K₅AgO₂Po [P4/mmm, tetragonal] | HISS (remark: doubtful) | electron band mass: 0.55 m0
ZnGaSnSb₃ [Imm2, orthorhombic] | PBEsol | average volume per atom: 30.3 Å³ per atom
InScPt₂Ga₂ [P3̄m1, trigonal] | r2SCAN | average volume per atom: 17.4 Å³ per atom
Ca₃Al₃Ge₂NbO₁₄ [P321, trigonal] | MACE-MPA-0 (machine-learned potential) | compression modulus: 98 GPa
2H-NbSe₂ | r2SCAN+SOC | D(E) averaged from about 0.2 eV below to about 0.2 eV above E_F: 0.915 states/eV per atom
Sr₂TeSeV₄O₁₆ [C2/m, monoclinic] | r2SCAN | electron band mass: 1.13 m0
NbWRuNi₅ [Pmm2, orthorhombic] | PET-OMat-S (machine-learned potential) | average volume per atom: 12.6 Å³ per atom
Ba₃SiO [Imma, orthorhombic] | r2SCAN | average volume per atom: 30.8 Å³ per atom
Ti₄PbC₂Se [P6̄m2, hexagonal] | PET-MAD-S 1.6 (machine-learned potential) | heat of formation: -0.97 eV per atom
Cs2PtF6 [P-3m1], +2.25% shear strain between [1-100] and [11-20] | CHGNet 0.3.0 (machine-learned potential) | elastic strain energy: 0.268 meV per atom | shear stress: 0.187 GPa
Ti₂BiSb₃ [Fmm2, orthorhombic] | MS1 (remark: doubtful: it includes the strain energy of another functional's geometry) | heat of formation: -0.38 eV per atom
KZnCoH6 [P312] | PBEsol | calculated E_g (direct): 1.738 eV
CaZn [Pm3̄m, cubic] | vdW-DF3-opt2 | D(E) averaged from about 0.4 eV below to about 0.4 eV above E_F: 0.696 states/eV per atom
Be₈ZrTa₃ [Fmmm, orthorhombic] | HSE06 (remark: without LO-TO splitting) | highest-frequency Γ mode without LO–TO splitting: 721 cm⁻¹
GeSiO4 [P-421m], +1.6% biaxial strain in the (001) plane | SCAN | calculated energy gap: 3.53 eV
Sc₄Co₃ [R3̄m, rhombohedral] | HSE06 | D(E) averaged from about 0.2 eV below to about 0.2 eV above E_F: 0.509 states/eV per atom | G_H: 42.61 GPa | E_Hill: 112.3 GPa | second-order elastic constant C11: 160.8 GPa | second-order elastic constant C12: 73.43 GPa | second-order elastic constant C13: 81.91 GPa
Ag₂HgPbS₂Te₂ [C2, monoclinic], -2% axial strain in the [010] direction | MACE-MPA-0 (machine-learned potential) | elastic strain energy: 0.530 meV per atom | uniaxial tensile stress (negative in compression): -0.270 GPa
Nb₇Rh₆ [R3̄m, rhombohedral] | r2SCAN | heat of formation: -0.42 eV per atom
ordered Ca₂PBr₀.₅I₀.₅ [R3̄m, rhombohedral] | PBEsol | calculated E_g (direct): 1.734 eV
Zr4Cu4Si3Ge [Pm] | HSE06 | calculated energy gap: 0.00 eV
TiFe₄Ir [F4̄3m, cubic], ↑↑↓↓ | HSE06 | maximum spin magnetic moment on a single atom: 2.925 μB
Ag₄Hg₅Al [P4/mmm, tetragonal] | HSE06 | calculated energy gap: 0.00 eV
KNaSr2Cl6 [R3], -0.8% biaxial strain in the (10-10) plane | OFR2 (remark: doubtful) | m_h* (harmonic average over directions): 1.808 m0
Y₃Pt₂In₃ [P6̄2m, hexagonal] | PBEsol+SOC (remark: doubtful) | D(E) averaged from about 0.2 eV below to about 0.2 eV above E_F: 0.530 states/eV per atom
CCl₂F₃I [Cmce, orthorhombic] | HSE06+D3 (remark: doubtful) | electron band mass: 2.89 m0
stannite Cu₂CdGeSe₄, +1.2% axial strain in the [110] direction | SOGGA | calculated energy gap: 0.00 eV [lab value: unstrained Cu2CdGeSe4 (α, stannite type, I-42m): band gap 1.2 eV]
MgO [Pm3̄m, cubic] | HSE06 | calculated energy gap: 4.24 eV [lab value: MgO (rock-salt, Fm-3m): band gap 7.8 eV (approximate)]
Au₄Ga₃Bi₃ [P3m1, trigonal], cell parameters taken from Au₄Ga₃Sb₃ | AM05 | calculated energy gap: 0.00 eV
CsRbNa2Cd2O4 [C2] | HSE06 | calculated energy gap: 2.66 eV
Zr₃VO [Cmcm, orthorhombic], (001)-layered antiferromagnetic order | N12 (remark: doubtful: it includes the strain energy of another functional's geometry) | energy relative to the ferromagnetically initialized configuration: 24.10 meV per V atom
chalcopyrite CdSnP2 [I-42d], -1% biaxial strain in the (100) plane | PBEsol | m_h* (harmonic average over directions): 0.091 m0 | elastic strain energy: 1.423 meV per atom | mean in-plane stress σ_∥ (positive = tensile): -0.859 GPa
Fe₃Sn [P6₃/mmc, hexagonal] | PBEsol+DMFT | largest long-lived d-shell local moment in the paramagnetic state: 1.646 μB | largest instantaneous d-shell moment m_inst: 2.249 μB | mass enhancement factor: 4.325